1. the reaction Mo(NH3)F* → Mo(NH3)* + F* on Mo/N-terminated β-Mo2N(001): harmonic transition-state theory on r2SCAN+rVV10//rev-vdW-DF2 (remark: the same calculation in rev-vdW-DF2 missed its lab check on barriers) log10 of the forward rate constant in s⁻¹ (200 °C) 5.9, log10 of the forward rate constant in s⁻¹ (300 °C) 7.0, log10 of the forward rate constant in s⁻¹ (400 °C) 7.7
2. SiHN(CH₃)₂* → N(CH₃)₂* + SiH* on Si-terminated Mo₃Si(110): harmonic transition-state theory on rev-vdW-DF2 (remark: this method missed its lab check on barriers) log10 of the forward rate constant in s⁻¹ (200 °C) 8.6, log10 of the forward rate constant in s⁻¹ (300 °C) 9.6, log10 of the forward rate constant in s⁻¹ (400 °C) 10.3, log10 of the backward rate constant in s⁻¹ (300 °C, per site at unit coverages) 10.3
3. Ni(CH₃C(O)CHC(CH₂)O)(acac)* dissociation into Ni(acac)* and CH₃C(O)CHC(CH₂)O* on Ni/Si-terminated NiSi(111), acac: acetylacetonate: harmonic transition-state theory on optB88-vdW//rev-vdW-DF2 (remark: the same calculation in rev-vdW-DF2 missed its lab check on barriers; close to its periodic image, so may depend on the cell's size; the surface itself rearranges; the barrier may be too low, as DFT didn't follow the whole path) log10 of the forward rate constant in s⁻¹ (200 °C) 5.9, log10 of the forward rate constant in s⁻¹ (300 °C) 7.1, log10 of the forward rate constant in s⁻¹ (400 °C) 7.9
4. protonation of adsorbed acac by HCOOH* to form Hacac* and HCOO* on Ir(211), Hacac: acetylacetone (enol), acac: acetylacetonate: harmonic transition-state theory on r2SCAN+rVV10//rev-vdW-DF2 (remark: the same calculation in rev-vdW-DF2 missed its lab check on barriers; the saddle is mainly another motion than the bond's breaking) log10 of the forward rate constant in s⁻¹ (200 °C, per site at unit coverages) 8.1, log10 of the forward rate constant in s⁻¹ (300 °C, per site at unit coverages) 8.8, log10 of the forward rate constant in s⁻¹ (400 °C, per site at unit coverages) 9.3, log10 of the backward rate constant in s⁻¹ (300 °C, per site at unit coverages) 4.0
5. the reaction SiIN(C(CH3)(NCH3))(CH3)* → SiN(C(CH3)(NCH3))(CH3)* + I* on Si-terminated NiSi2(111): harmonic transition-state theory on RPBE//rev-vdW-DF2 log10 of the forward rate constant in s⁻¹ (200 °C) 10.4, log10 of the forward rate constant in s⁻¹ (300 °C) 10.7, log10 of the forward rate constant in s⁻¹ (400 °C) 11.0, log10 of the backward rate constant in s⁻¹ (300 °C, per site at unit coverages) 8.0
6. CH₃CH(O)CH₂NCH* ⟶ CH₃CH(O)CH₂NC* + H* at the Ni-terminated (100) facet of δ-phase Ni₂Si (lattice constants b < a < c): harmonic transition-state theory on rev-vdW-DF2 (remark: this method missed its lab check on barriers) log10 of the forward rate constant in s⁻¹ (200 °C) 4.8, log10 of the forward rate constant in s⁻¹ (300 °C) 6.4, log10 of the forward rate constant in s⁻¹ (400 °C) 7.5, log10 of the backward rate constant in s⁻¹ (300 °C, per site at unit coverages) 7.0
7. splitting of chemisorbed AlH₃F into adsorbed AlH₃ and a fluorine adatom on Al-terminated RuAl(100): harmonic transition-state theory on optB88-vdW//rev-vdW-DF2 (remark: the same calculation in rev-vdW-DF2 missed its lab check on barriers) log10 of the forward rate constant in s⁻¹ (200 °C) 5.0, log10 of the forward rate constant in s⁻¹ (300 °C) 6.5, log10 of the forward rate constant in s⁻¹ (400 °C) 7.6, log10 of the backward rate constant in s⁻¹ (300 °C, per site at unit coverages) 9.6
8. I transfer from adsorbed SiClI₂ to the Mo/Si-terminated tetragonal MoSi₂(110) surface to give SiClI* and I*: harmonic transition-state theory on RPBE//rev-vdW-DF2 (remark: further bonds break past the saddle) log10 of the forward rate constant in s⁻¹ (200 °C) 11.1, log10 of the forward rate constant in s⁻¹ (300 °C) 11.3, log10 of the forward rate constant in s⁻¹ (400 °C) 11.5, log10 of the backward rate constant in s⁻¹ (300 °C, per site at unit coverages) 12.1
9. Ta(CH₃)₃Cl₂* → Ta(CH₃)₂Cl₂* + CH₃* on Al-terminated Al₃Ta(110): harmonic transition-state theory on r2SCAN+rVV10//rev-vdW-DF2 (remark: the same calculation in rev-vdW-DF2 missed its lab check on barriers; an adsorbed state has a lower form, perhaps behind a barrier; DFT didn't follow the whole path) log10 of the forward rate constant in s⁻¹ (200 °C) 6.3, log10 of the forward rate constant in s⁻¹ (300 °C) 7.0, log10 of the forward rate constant in s⁻¹ (400 °C) 7.5
10. elementary step WOCl₄* + SiH₃* → WOCl₃* + SiH₃Cl* on Si-terminated tetragonal WSi₂(112): harmonic transition-state theory on rev-vdW-DF2 (remark: this method missed its lab check on barriers; further bonds break past the saddle) log10 of the forward rate constant in s⁻¹ (200 °C, per site at unit coverages) -0.1, log10 of the forward rate constant in s⁻¹ (300 °C, per site at unit coverages) 2.0, log10 of the forward rate constant in s⁻¹ (400 °C, per site at unit coverages) 3.4
11. the reaction SiClOC(CH3)(CHC(CH3)(O))* → SiOC(CH3)(CHC(CH3)(O))* + Cl* on Ru/Si-terminated CsCl-type RuSi(110): harmonic transition-state theory on RPBE//rev-vdW-DF2 log10 of the forward rate constant in s⁻¹ (200 °C) 7.7, log10 of the forward rate constant in s⁻¹ (300 °C) 8.9, log10 of the forward rate constant in s⁻¹ (400 °C) 9.8, log10 of the backward rate constant in s⁻¹ (300 °C, per site at unit coverages) 10.4
12. reaction SiH3* → SiH2* + H* on Si-terminated ZrSi2(021) (axes c < a < b): harmonic transition-state theory on rev-vdW-DF2 (remark: this method missed its lab check on barriers) log10 of the forward rate constant in s⁻¹ (200 °C) 8.3, log10 of the forward rate constant in s⁻¹ (300 °C) 9.1, log10 of the forward rate constant in s⁻¹ (400 °C) 9.6, log10 of the backward rate constant in s⁻¹ (300 °C, per site at unit coverages) 6.8
13. *CH₃CH₂CH₂C → *CH₃CH₂CHC + *H over Ru(101̄5): harmonic transition-state theory on rev-vdW-DF2 (remark: this method missed its lab check on barriers) log10 of the forward rate constant in s⁻¹ (200 °C) 9.3, log10 of the forward rate constant in s⁻¹ (300 °C) 9.9, log10 of the forward rate constant in s⁻¹ (400 °C) 10.3, log10 of the backward rate constant in s⁻¹ (300 °C, per site at unit coverages) 5.5
14. the reaction Al(N(CH3)2)(CH3)* → Al(N(CH3)2)* + CH3* on Mo(111): harmonic transition-state theory on rev-vdW-DF2 (remark: this method missed its lab check on barriers) log10 of the forward rate constant in s⁻¹ (200 °C) 9.7, log10 of the forward rate constant in s⁻¹ (300 °C) 10.4, log10 of the forward rate constant in s⁻¹ (400 °C) 11.0, log10 of the backward rate constant in s⁻¹ (300 °C, per site at unit coverages) 9.5
15. Al(CH₃)₃Cl* → Al(CH₃)₂Cl* + CH₃* on Al-terminated θ-CuAl₂(001): harmonic transition-state theory on r2SCAN+rVV10//rev-vdW-DF2 (remark: the same calculation in rev-vdW-DF2 missed its lab check on barriers; the saddle has no imaginary mode on a rigid slab; an earlier saddle may be higher) log10 of the forward rate constant in s⁻¹ (200 °C) 8.3, log10 of the forward rate constant in s⁻¹ (300 °C) 9.0, log10 of the forward rate constant in s⁻¹ (400 °C) 9.5, log10 of the backward rate constant in s⁻¹ (300 °C, per site at unit coverages) 3.7
16. the reaction Ti(cyclo[CCHCHCHCHCH])(C6H6)* → Ti(C6H6)* + cyclo[CCHCHCHCHCH]* on Al-terminated Al3Ti(110): harmonic transition-state theory on optB88-vdW//rev-vdW-DF2 (remark: the same calculation in rev-vdW-DF2 missed its lab check on barriers) log10 of the forward rate constant in s⁻¹ (200 °C) 11.5, log10 of the forward rate constant in s⁻¹ (300 °C) 11.7, log10 of the forward rate constant in s⁻¹ (400 °C) 11.9, log10 of the backward rate constant in s⁻¹ (300 °C, per site at unit coverages) 8.5